First-principles data

compound, case, method, remark, (0/-2) charge transition level above the VBM of orthorhombic Hf0.5Zr0.5O2 [eV]
Si_Hf substitutional defect near the interface of Hf0.5Zr0.5O2(100) in its orthorhombic phase on amorphous SiO2, "6.3 Å into orthorhombic Hf0.5Zr0.5O2 from interface 1, site bonded to 7 O", r2SCAN, one site in one model; the same calculation in HSE06 missed its lab check, 4.25